Calculated properties

[r²SCAN] monoclinic Hf4 N6 Ti1 Zr1 (Cm, monoclinic): DOS within ~0.4 eV of E_F = 0.338 states/eV per atom
[LDA] SnGeTe2 (Pmn21): DOS within ~0.4 eV of E_F = 0.128 states/eV per atom
[PBE+D3(BJ)] rhombohedral InP₃ (indium triphosphide) (R-3m, rhombohedral), neutral vacancy on the indium sublattice (VIn), 32 atoms/cell: DOS within ~0.4 eV of E_F = 0.297 states/eV per atom
[r²SCAN] La3AlC (Pm-3m), Sb substituting for Al, 1 in 8: DOS within ~0.4 eV of E_F = 0.589 states/eV per atom
[PBE+D3(BJ)] monoclinic Pt3 S3 Se2 Te1 (Cm, monoclinic), neutral sulfur antisite on the platinum site (SPt) (next to 3 S, 1 Se and 2 Te), 27 atoms/cell (remark: doubtful: the average over energy may be far from the value at the Fermi level itself, and can even change the other way): DOS within ~0.4 eV of E_F = 0.242 states/eV per atom
[LDA] SiC (Cm) (remark: doubtful): DOS within ~0.4 eV of E_F = 0.128 states/eV per atom
[BLYP] monoclinic Si9 Sn5 (Cm, monoclinic): DOS within ~0.4 eV of E_F = 0.058 states/eV per atom
[r²SCAN] K2OsBr6 (Fm-3m), Cl substituting for Br, 1 in 24 (remark: doubtful: the result may have an error that comes from the set-up or the analysis): DOS within ~0.4 eV of E_F = 0.312 states/eV per atom
[r²SCAN] orthorhombic ordered Hf₀.₇₅Zr₀.₂₅N (Pmmm, orthorhombic), carbon dopant on a nitrogen site (CN) (site 1 of 3), with 12.5% carbon: DOS within ~0.4 eV of E_F = 0.284 states/eV per atom
[WC] trigonal N4 Ta1 Ti3 (P-3m1, trigonal), neutral vacancy on the tantalum sublattice (VTa), 32 atoms/cell: DOS within ~0.4 eV of E_F = 0.592 states/eV per atom
[r²SCAN] trigonal Hf1 Nb1 S6 Sn1 (P3m1, trigonal), chlorine dopant on a sulfur site (ClS) (site 5 of 6), site fraction 1/24 (remark: doubtful: the average over energy may be far from the value at the Fermi level itself, and can even change the other way): DOS within ~0.4 eV of E_F = 0.204 states/eV per atom
[WC] trigonal C3 Nb1 Ta2 (P-3m1, trigonal): DOS within ~0.4 eV of E_F = 0.323 states/eV per atom
[PBE] monoclinic ordered Hf₀.₄Zr₀.₆N (C2/m, monoclinic), carbon dopant on a nitrogen site (CN) (site 1 of 3), with 10% carbon: DOS within ~0.4 eV of E_F = 0.306 states/eV per atom
[vdW-DF-cx] tetragonal Al1 Co2 Ni1 (I4/mmm, tetragonal), cadmium dopant on an aluminum site (CdAl), with 20% cadmium: DOS within ~0.4 eV of E_F = 1.222 states/eV per atom, spin polarization ratio near the Fermi energy = -61.74 %, total magnetic moment per cell = 15.21 Bohr magnetons, maximum site-projected spin moment = 1.333 Bohr magnetons
[LAK] MgAgAs-type YAuPb: DOS within ~0.4 eV of E_F = 0.092 states/eV per atom
[optB88-vdW] TaWTe4 (P-6m2), Sb substituting for Te (next to 3 Ta), 25% Sb (remark: doubtful: the average over energy may be far from the value at the Fermi level itself, and can even change the other way): DOS within ~0.4 eV of E_F = 0.509 states/eV per atom
[SCAN] orthorhombic Ca1 O3 Rh1 (Cmcm, orthorhombic), nitrogen dopant on an oxygen site (NO) (4-fold site), with 5.56% nitrogen (remark: doubtful: the run may have ended in a false, metastable or unconverged electronic or spin state): DOS within ~0.4 eV of E_F = 0.506 states/eV per atom, total magnetic moment per cell = 0.028 Bohr magnetons, maximum site-projected spin moment = 0.010 Bohr magnetons
[PBE] hexagonal Ti₃AlC₂ (titanium aluminium carbide 312) (P6₃/mmc, hexagonal): DOS within ~0.4 eV of E_F = 0.323 states/eV per atom
[PBE] monoclinic Hf1 Nb1 O4 (Pc, monoclinic) (remark: doubtful: the average over energy may be far from the value at the Fermi level itself, and can even change the other way): DOS within ~0.4 eV of E_F = 0.404 states/eV per atom
[PBE] cubic ordered Sn₀.₁₂₅Ge₀.₈₇₅ (P-43m, cubic): DOS within ~0.4 eV of E_F = 0.071 states/eV per atom, G_H = 38.13 GPa, Young's modulus (Voigt–Reuss–Hill average) = 92.70 GPa, alloy formation energy referenced to the Fd-3m phases of tin and germanium = 29.85 meV/atom, isotropic Poisson ratio (VRH) = 0.216, Vickers hardness (empirical model) = 5.758 GPa
[PBEsol] rhombohedral C3 Ge2 Si3 Sn2 (R3m, rhombohedral): DOS within ~0.4 eV of E_F = 0.096 states/eV per atom
[SCAN] A15 triniobium aluminide (Pm-3n, cubic), magnesium dopant on an aluminum site (MgAl), with 25% magnesium: DOS within ~0.4 eV of E_F = 1.233 states/eV per atom
[PBE+D3(BJ)] AgPb4 (Ccce): DOS within ~0.4 eV of E_F = 0.463 states/eV per atom, maximum phonon frequency at Γ (simulation cell) = 130.1 cm⁻¹
[LDA] LiRh2Si2 (P4/mbm), Sb substituting for Si, 1 in 12: DOS within ~0.4 eV of E_F = 0.294 states/eV per atom